First-principles data

When InBPAs in Pmm2, #25 is calculated with PBEsol, the shear modulus (Hill average) is 41.44 GPa and the Young's modulus (Hill average) is 107.7 GPa.
When Co9NbVTi in P4mm, #99 is calculated with MACE-MPA-0 (machine-learned potential), the shear modulus (Hill average) is 103.9 GPa, the Young's modulus (Hill average) is 267.3 GPa, the elastic constant C11 is 302.5 GPa, the elastic constant C12 is 161.7 GPa, the elastic constant C13 is 165.0 GPa and the elastic constant C33 is 290.7 GPa.
We ran PET-OMat-S (machine-learned potential) on TiCoRuSi6 in I4mm, #107 and found that its shear modulus (Hill average) is 64.92 GPa, its Young's modulus (Hill average) is 169.3 GPa, its elastic constant C11 is 168.3 GPa, its elastic constant C12 is 126.2 GPa, its elastic constant C13 is 116.2 GPa and its elastic constant C33 is 257.3 GPa.
We ran MACE-MPA-0 (machine-learned potential) on ordered Mg0.4Zn0.6O in R3m, #160 and found that its shear modulus (Hill average) is 44.75 GPa, its Young's modulus (Hill average) is 119.9 GPa, its elastic constant C11 is 202.3 GPa, its elastic constant C12 is 93.27 GPa, its elastic constant C13 is 77.33 GPa and its elastic constant C33 is 219.6 GPa.
When Sn2SO3 in R-3m is calculated with MACE-MPA-0 (machine-learned potential), the shear modulus (Hill average) is 33.89 GPa, the Young's modulus (Hill average) is 86.43 GPa, the elastic constant C11 is 105.6 GPa, the elastic constant C12 is 38.82 GPa, the elastic constant C13 is 38.66 GPa and the elastic constant C33 is 136.6 GPa.
When ZnTi3 in Pm-3m, #221 is calculated with MACE-MPA-0 (machine-learned potential), the shear modulus (Hill average) is 37.25 GPa, the Young's modulus (Hill average) is 99.58 GPa, the elastic constant C11 is 123.8 GPa, the elastic constant C12 is 90.49 GPa, the elastic constant C44 is 63.37 GPa and the Poisson's ratio (Hill average) is 0.337.
When Al2CuCo in P-6m2, #187 is calculated with EAM (force field) (remark: doubtful: it relaxed to a cell whose proportions differ from the given one's by over 8%), the shear modulus (Hill average) is 25.64 GPa, the Young's modulus (Hill average) is 69.33 GPa, the elastic constant C11 is 135.2 GPa, the elastic constant C12 is 77.39 GPa, the elastic constant C13 is 48.59 GPa and the elastic constant C33 is 101.6 GPa.
When GaBP2 in P-4m2, #115 is calculated with LDA, the shear modulus (Hill average) is 87.17 GPa, the Young's modulus (Hill average) is 211.2 GPa, the elastic constant C11 is 244.0 GPa, the elastic constant C12 is 36.56 GPa, the elastic constant C13 is 76.02 GPa and the elastic constant C33 is 235.7 GPa.
We ran MACE-MPA-0 (machine-learned potential) on CoCu3 in P-6m2 and found that its shear modulus (Hill average) is 50.91 GPa, its Young's modulus (Hill average) is 135.9 GPa, its elastic constant C11 is 218.6 GPa, its elastic constant C12 is 132.2 GPa, its elastic constant C13 is 72.81 GPa and its elastic constant C33 is 246.3 GPa.
We ran PET-MAD-S 1.6 (machine-learned potential) on ordered In0.25Ga0.25Al0.5Sb in Amm2, #38 and found that its shear modulus (Hill average) is 24.11 GPa, its Young's modulus (Hill average) is 61.80 GPa, its Poisson's ratio (Hill average) is 0.282, its Vickers hardness (empirical estimate) is 3.640 GPa, its longitudinal speed of sound in a polycrystal is 4.023 km/s and its transverse speed of sound in a polycrystal is 2.217 km/s.
We ran PET-OMat-S (machine-learned potential) on Al2W3Hf3C4 in P3m1, #156 and found that its shear modulus (Hill average) is 115.8 GPa, its Young's modulus (Hill average) is 290.7 GPa, its elastic constant C11 is 332.6 GPa, its elastic constant C12 is 107.1 GPa, its elastic constant C13 is 149.9 GPa and its elastic constant C33 is 303.2 GPa.
We ran PBE on ReCu in P4/mmm (remark: doubtful) and found that its shear modulus (Hill average) is 51.70 GPa, its Young's modulus (Hill average) is 144.8 GPa, its Poisson's ratio (Hill average) is 0.401, its longitudinal speed of sound in a polycrystal is 4.518 km/s, its transverse speed of sound in a polycrystal is 1.841 km/s and its elastic Debye temperature is 260.0 K.